MS1 run on GaIr2Zr (space group I4/mmm) finished: volume = 15.6 Å³/atom
DSH run on zinc-blende BeSe (space group F-43m), under an applied pressure of 10 GPa finished: calculated band gap = 3.78 eV; vs measured: BeSe (F-43m) at ambient pressure: band gap = 4.0 eV